Computed values

| formula | space group | case | theory | result |
|---|---|---|---|---|
| Ga<sub>5</sub>AlN<sub>4</sub>P<sub>2</sub> | P3m1 | -1.5% biaxial strain in the (0001) plane | PBE+D4 | density of states within about 0.4 eV of the Fermi level 0.076 states/eV per atom |
| RuWO<sub>5</sub> | P4/mmm | - | vdW-DF-C09 | density of states within about 0.4 eV of the Fermi level 0.507 states/eV per atom; spin polarisation near the Fermi level 14.46 %; largest spin moment on one atom 0.759 μB |
| MoSb<sub>2</sub> | Pnnm | on the lattice of CrSb2 | LAK | density of states within about 0.4 eV of the Fermi level 0.655 states/eV per atom |
| GeSiCSn | P3m1 | - | rVV10 | density of states within about 0.4 eV of the Fermi level 0.296 states/eV per atom |
| TaW<sub>3</sub>Si<sub>8</sub> | I4/mmm | +3% uniaxial strain along [001] | r²SCAN | density of states within about 0.4 eV of the Fermi level 0.220 states/eV per atom |
| TiRuCo2Si8 | P2/m, No. 10 | at 4 GPa | GGA-PBEsol | density of states within about 0.4 eV of the Fermi level 0.346 states/eV per atom |
| La2Ni4Zn3Ge3 | P6/mmm | +2.4% biaxial strain in the (0001) plane | GGA-PBEsol | density of states within about 0.4 eV of the Fermi level 0.584 states/eV per atom; energy relative to the unstrained cell 8.297 meV/atom; mean in-plane stress, positive in tension 3.439 GPa |
| W<sub>3</sub>MoGeSi<sub>7</sub> | Pm | -3% biaxial strain in the (010) plane | LAK | density of states within about 0.4 eV of the Fermi level 0.090 states/eV per atom |
| Re<sub>2</sub>SSe<sub>3</sub> | P-6m2 | on the lattice of W2SSe3 | PBE+D3(BJ) | density of states within about 0.4 eV of the Fermi level 0.829 states/eV per atom; largest spin moment on one atom 0.000 μB |
| GaP<sub>2</sub>N<sub>3</sub> | Cmcm | - | rev-vdW-DF2 | density of states within about 0.4 eV of the Fermi level 0.277 states/eV per atom |
| ZrTaNb<sub>4</sub>N<sub>6</sub> | P3m1 | +1.5% biaxial strain in the (0001) plane, other dimensions held | GGA-PBE | density of states within about 0.4 eV of the Fermi level 0.264 states/eV per atom |
| Ge<sub>2</sub>Si<sub>5</sub>C<sub>5</sub> | Cm | at 8 GPa | LDA | density of states within about 0.4 eV of the Fermi level 0.257 states/eV per atom |
| Nb2MoRu9 | P4/mmm | at 2 GPa | r²SCAN | density of states within about 0.4 eV of the Fermi level 0.983 states/eV per atom |
| TaWSe<sub>4</sub> | P-3m1 | +1.6% uniaxial strain along [1-100] | SCAN | density of states within about 0.4 eV of the Fermi level 0.335 states/eV per atom |
| HfTaNb<sub>4</sub>N<sub>6</sub> | P3m1 | - | GGA-PBEsol | density of states within about 0.4 eV of the Fermi level 0.244 states/eV per atom |
| V<sub>2</sub>GaO<sub>4</sub> | Fd-3m | +2% biaxial strain in the (110) plane, other dimensions held | LDA | density of states within about 0.4 eV of the Fermi level 0.710 states/eV per atom; energy relative to the unstrained cell 12.12 meV/atom; mean in-plane stress, positive in tension 9.956 GPa |